[HSE06] Cd2HgZn2Se5 (space group R3m), (11-20) surface, 4.2 Å film: theoretical Eg = 2.70 eV
[r2SCAN] Sc2Hf2N3 (001) (space group C2/m, monoclinic), film thickness 10.8 Å: theoretical Eg = 0.00 eV
[r2SCAN] Ag5Cu (110) (space group P4/mmm, tetragonal), film thickness 4.0 Å: theoretical Eg = 0.00 eV
[HSE06] InNiGe (110) (space group F-43m, cubic), film thickness 4.2 Å: theoretical Eg = 0.00 eV
[rMGGAC] HfSn2S5Se (space group Cm, monoclinic): theoretical Eg = 1.53 eV
[PBEsol] V5Mo7 (100) (space group C2/m, monoclinic), film thickness 19.4 Å: theoretical Eg = 0.00 eV
[HSE06] HfIr2In (100) (space group I4/mmm, tetragonal), film thickness 6.4 Å: theoretical Eg = 0.00 eV
[LDA] Ga3Al2P5 (100) (space group Imm2, orthorhombic), film thickness 7.7 Å: theoretical Eg = 1.26 eV
[HSE06] CaSn2Te3 (11-20) (space group P-3m1, trigonal), film thickness 6.7 Å: theoretical Eg = 0.55 eV
[PBEsol] AuPd2InSn2 (11-20) (space group P-3m1, trigonal), film thickness 6.8 Å: theoretical Eg = 0.00 eV
[GAM] Au2Ag3Zn6 (space group C2/m, monoclinic): theoretical Eg = 0.00 eV
[PBEsol+DMFT] Cr2Al (10-10) (space group P-3m1, trigonal), film thickness 3.5 Å: theoretical Eg = 0.00 eV
[HSE06] RbTl2TaSe4 (space group I-42m, tetragonal): theoretical Eg = 3.04 eV
[HISS] Pt5NiGeSi2 (100) (space group I-4m2, tetragonal), film thickness 7.8 Å: theoretical Eg = 0.00 eV
[HSE06] CsRbPbCd2Se4 (space group Cm, monoclinic): theoretical Eg = 2.15 eV
[HISS+SOC] InGa3P3Sb (11-20) (space group P3m1, trigonal), film thickness 6.0 Å: theoretical Eg = 1.45 eV
[LDA] Mg6SSe5 (space group C2/m, monoclinic): theoretical Eg = 1.75 eV
[HSE06] TiPdAu (110) (space group I4mm, tetragonal), film thickness 9.4 Å: theoretical Eg = 0.00 eV
[HSE06+D3(BJ)] InGaAl2Se6 (space group Cm, monoclinic): theoretical Eg = 1.72 eV
[HSE06] Nb4N5 (space group I4/m, tetragonal): theoretical Eg = 0.00 eV
[HSE06] RuPtNi3Al5 (110) (space group P4mm, tetragonal), film thickness 4.2 Å: theoretical Eg = 0.00 eV
[B3PW91] Mg2Al3GaTe8 (space group C2): theoretical Eg = 2.84 eV
[HSEsol] NbVSi (001) (space group Pnma, orthorhombic), film thickness 11.8 Å: theoretical Eg = 0.00 eV
[HISS] NiAuSn3 (space group P21/c, monoclinic): theoretical Eg = 0.00 eV
[DD-r²SCANH+SOC] Ag4TaNb3O12 (space group Im-3m): theoretical Eg = 3.12 eV
[PBEsol] CaPdAlSi2 (100) (space group I-4m2, tetragonal), film thickness 8.1 Å: theoretical Eg = 0.00 eV
[mBEEF] FrCdI3 (001) (space group C2/m, monoclinic), film thickness 6.1 Å: theoretical Eg = 3.98 eV
[PBEsol] RhZnSn (space group F-43m): theoretical Eg = 0.00 eV
[PBEsol+SOC] NdTiGe (001) (space group P4/nmm, tetragonal), film thickness 7.8 Å: theoretical Eg = 0.00 eV
[HSE06] Pd5Au (space group C2/m): theoretical Eg = 0.00 eV
[r²SCAN+D4] Sr2CdPAs (100) (space group Cmc21, orthorhombic), film thickness 8.7 Å: theoretical Eg = 0.77 eV
[HSE06] Ir (311), film thickness 3.5 Å: theoretical Eg = 0.00 eV [observed: bulk Ir (fcc, Fm-3m): band gap = 0 eV (a metal, no gap)]